Simulation summary

- tungsten (Im-3m), relaxed [111] tensile loading at a fixed hydrostatic pressure of 4 GPa, with the pressurized crystal as the stress and strain reference: RPBE true tensile stress (at 1% tensile strain) 3.65 GPa, true tensile stress (at 2.5% tensile strain) 8.49 GPa, true tensile stress (at 5% tensile strain) 15.3 GPa, true tensile stress (at 7.5% tensile strain) 21.0 GPa, true tensile stress (at 10% tensile strain) 25.1 GPa, true tensile stress (at 12.5% tensile strain) 28.8 GPa
- underdense amorphous InGaZnO4 of density 5.24 g/cm³, Zn atom (neighbours O at 1.84, 1.91 and 1.99 Å; nearest metal Ga at 2.73 Å; 2.75 Å from the defect) at an O vacancy (charge +2; the missing O was bonded to 2 Ga and 1 Zn; nearest metals Zn at 2.8 Å, Ga at 3.0 Å, Ga at 3.1 Å, Ga at 3.1 Å and Zn at 3.1 Å): r2SCAN (remark: not checked against measurements; a learned potential made the glass; includes a lasting rearrangement of the glass; without the cell's charged background, about 0.2 eV higher per unit of positive charge; with the core hole its sign may differ) initial-state Zn 1s binding-energy shift (relative to its element's mean in the defect-free film) 1.13 eV, initial-state Zn 1s binding-energy shift (relative to the same atom without the defect) 0.49 eV